First-principles data

r2SCAN with spin–orbit coupling run on monoclinic MnH2Se2O8 (P21/c) finished: magnetic anisotropy energy density = 0.0066 MJ/m³, E_MCA = 0.0069 meV per magnetic atom
r²SCAN run on monoclinic Sc6Ge2Se3S (C2/m) finished: Sc–Ge nearest-neighbor distance = 2.64 Å, Sc–S nearest-neighbor distance = 2.66 Å, Sc–Se nearest-neighbor distance = 2.76 Å
r²SCAN run on Mn2Ni9In (P4/mmm) finished: real part of the relative permittivity at 633 nm = -5.5, imaginary part of the relative permittivity at 633 nm = 26
r2SCAN shifted to the HSE06 gap run on La2ScSbO7 (Imma) finished: direct absorption edge (α = 1 μm⁻¹) = 4.72 eV, computed optical absorption onset relative to E_g = 0.22 eV, direct absorption edge (α = 10 μm⁻¹) = 5.83 eV, direct absorption coefficient at 589 nm = 0.00 per μm, η_max of an ideal 0.5 μm thick solar cell (direct transitions only) = 0.0 %
r²SCAN run on trigonal YRhTeO6 (P-31c) finished: electron effective mass = 4.90 mₑ
r²SCAN run on La2YPd9 (P4/mmm) finished: computed E_g = 0.00 eV
r²SCAN run on orthorhombic KGaH2 (Pnma) finished: r²SCAN energy gap without spin-orbit interaction = 1.97 eV
r²SCAN run on monoclinic Cu3Ta8S24 (Pm) finished: Drude plasma energy ħΩ_p = 1.91 eV, √⟨v_F²⟩ = 4.57 ×10⁵ m/s, resistivity–mean free path product (ρλ) = 65.4 ×10⁻¹⁶ Ω m², lowest Drude plasma frequency = 0.02 eV, largest principal value of ω_p = 3.27 eV, resistivity scaling figure of merit ρλ for the best axis = 22.4 ×10⁻¹⁶ Ω m²
r²SCAN run on orthorhombic CaMg14CoO16 (Pmmm) finished: mean Co spin moment together with the spin it induces in its surroundings = 2.94 μ_B
r²SCAN run on orthorhombic Mg2TiIr2 (Cmmm) finished: Ti–Ir nearest-neighbor distance = 2.63 Å, Mg–Ir nearest-neighbor distance = 2.73 Å
r2SCAN shifted to the HSE06 gap run on rhombohedral CsHf2(AsO4)3 (R-3c) finished: refractive index at 589 nm (E ⊥ c) = 1.72, refractive index n_c at 589 nm = 1.75
r²SCAN run on rhombohedral LaCoSi2 (R-3m) finished: unscreened Drude plasma energy = 3.35 eV, lowest of the three principal unscreened plasma energies = 2.20 eV, lowest bulk plasmon energy = 15.16 eV, total solar absorptance of an opaque surface = 51 %, fraction of daylight transmitted by a 10-nm-thick film = 30 %, width of the hyperbolic region = 0.00 eV